First-principles data

Q: What does DFT (LDA) give for a substitutional Si impurity at the Sb site ($\mathrm{Si_{Sb}}$) (site 2 of 2) in a sheet of BiSb$_3$O$_4$Br$_4$ (substituted fraction x = 1/6) (remark: doubtful)?
A: The WF is 4.7 eV.

Task: estimate the DFT-PBEsol result for the (10-10) surface of CsC8 (P6/mmm) (17.2 Å film).
Answer: WF 2.9 eV

Q: What does DFT-PBEsol give for a (11-20) film of TaN (about 10 Å thick, with Mo for the outermost Ta)?
A: The WF is 4.5 eV.

Task: estimate the DFT-r2SCAN result for a (11$\bar{2}$0)-oriented TiCrSb$_2$ surface (P$\bar{3}$m1, trigonal) (thickness t = 4.0 Å) (remark: doubtful).
Answer: WF 5.2 eV

Task: estimate the DFT-PBEsol result for a (10$\bar{1}$0)-oriented TiCrC$_2$ surface (R$\bar{3}$m, rhombohedral) (thickness t = 4.3 Å) (remark: doubtful).
Answer: WF 4.1 eV

Task: estimate the RPBE result for a (010)-oriented WMo surface (Cmmm, orthorhombic) (thickness t = 4.4 Å).
Answer: WF 4.3 eV

Task: estimate the DFT-PBEsol result for a (100)-oriented W$_2$MoSi$_6$ surface (C2/m, monoclinic) (thickness t = 3.9 Å).
Answer: WF 4.5 eV

Q: What does r2SCAN+rVV10 give for a (110)-oriented vanadium nitride surface (F$\bar{4}$3m, cubic) (thickness t = 7.7 Å)?
A: The WF is 4.5 eV.
As measured, VN (Fm-3m) has a work function of 3.56 eV.